Simulation summary

compound & space group & case & method & remark & result & measured \\
\hline
monoclinic ZnMoO4(0 0 1) surface & - & 4.9-Å-thick slab & r2SCAN+rVV10 & - & calculated Eg^dir 3.670 eV & bulk ZnMoO4 (wolframite, P2/c): band gap = 3.22 eV \\
ordered Al1.5In0.5O3 & Cm & - & MACE-MPA-0 (machine-learned potential) & - & cell volume per atom 11 Å³ per atom & - \\
Co3Ag2Cu3 & Cm & neutral Co vacancy defect (next to 2 Ag, 4 Co and 6 Cu), 24-atom simulation cell & PBEsol & - & avg. 1NN radial relaxation around the defect (+ outward, − inward) -0.035 Å; largest host-atom relaxation distance 0.113 Å & - \\
CuIrS2(0 0 1) surface & C2/m & 12.2-Å-thick slab & r2SCAN & - & E_vac − E_VBM 5.1 eV & - \\
Hf2NbSnS8 & P2/m & P substituting for S (next to 1 Hf and 2 Sn), 1 in 16 & r2SCAN+D3(BJ) & - & lattice parameter a 5.884 Å; b 3.571 Å; cell length c 12.60 Å; average bond length at the dopant site (3 nearest neighbors) 2.561 Å; lattice volume change on a per-atom basis 1.094 % & - \\
NiPt2Ag5 & Cmmm & - & PBEsol & - & bulk modulus B0 162 GPa & - \\
Mg3Y3CuZnGa & P3 & neutral Ga interstitial, 27-atom simulation cell, with respect to the elemental phases & WC & doubtful: it includes the strain energy of another functional's geometry & formation energy 0.2 eV & - \\
orthorhombic Bi2SiO5 & Cmc21 & Sb atom occupying a Si lattice site, 1/4 substitution & HSE06 & - & calculated largest energy gap near the Fermi level 1.702 eV; calculated E_gap (HOMO-LUMO) 1.275 eV; net spin magnetic moment per cell 1 μB; maximum atom-resolved spin moment 0.193 μB & - \\
Ni5Ge(1 1 0) surface & Cmme & 6.0-Å-thick slab & HSEsol & - & net magnetic moment μ 0.7 μ_B/atom & - \\
Ca3MgO4 & P4/mmm & neutral Ca vacancy defect (site 2 of 2), 32-atom simulation cell & TM & - & net spin magnetic moment per cell 1.905 μB; maximum atom-resolved spin moment 0.499 μB & - \\
Mg2AuAg(1 1 0) surface & Fm-3m & 6.9-Å-thick slab & WC & doubtful & mean density of states in a window of roughly ±0.2 eV centred on EF 0.403 states/eV per atom & - \\
3R-CaGe2 & R-3m & - & PBEsol & - & formation energy per atom -0.5 eV/atom & - \\
Co4NiAg3 & Pmm2 & - & PBEsol & - & mean density of states in a window of roughly ±0.4 eV centred on EF 1.123 states/eV per atom; spin polarisation near the Fermi level -71.57 %; maximum atom-resolved spin moment 1.787 μB & - \\
P2S5 & C2/c & As atom occupying a S lattice site (site 2 of 3), 1/40 substitution & rVV10 & doubtful & calculated largest energy gap near the Fermi level 0.355 eV & - \\
4H-CdBr2 & - & - & HSE12s & - & CBM effective mass 0.30 mₑ & - \\
Fe3NiN & Pm-3m & - & BLYP & - & mean density of states in a window of roughly ±0.4 eV centred on EF 1.165 states/eV per atom; spin polarisation near the Fermi level -39.05 %; maximum atom-resolved spin moment 2.023 μB & - \\
Ru2Rh & P3m1 & Pd atom occupying a Rh lattice site (site 4 of 4), dopant: Pd, 25% & LDA & - & mean density of states in a window of roughly ±0.4 eV centred on EF 0.981 states/eV per atom & - \\
SrVO3(0 1 0) surface & P21/m & 5.9-Å-thick slab & LDA & doubtful: it includes the strain energy of another functional's geometry & surface energy σ 0.9 J/m2 & - \\
tetragonal U3Si & - & - & LDA & - & mean density of states in a window of roughly ±0.4 eV centred on EF 2.293 states/eV per atom & - \\
KNa2VO4 & I-42m & - & MS0 & doubtful: it includes the strain energy of another functional's geometry & formation energy per atom -2.3 eV/atom & - \\
TiNbGaAl & Pmmm & - & r2SCAN & - & lattice parameter a 3.908 Å; b 4.009 Å; cell length c 4.086 Å & - \\
ordered MgIn0.8Al0.2(1 0 1) surface & P4/mmm & 9.4-Å-thick slab & r2SCAN & - & E_vac − EF 3.9 eV & - \\
Rh5Ge3(1 0 0) surface & Pbam & 13.5-Å-thick slab & PBEsol & - & mean density of states in a window of roughly ±0.2 eV centred on EF 0.668 states/eV per atom & - \\
ordered Mg0.4Hg0.2Zn0.4Se & I-4m2 & P atom occupying a Se lattice site (next to 4 Mg), 1/25 substitution & r2SCAN+D4 & doubtful & net spin magnetic moment per cell 0.491 μB; maximum atom-resolved spin moment 0.169 μB & - \\